Mo1 N2 Ru1 (space group Cmc2$_1$), (001)-plane biaxial strain: +1%; PBE; average volume per atom: 10.2 Å3/atom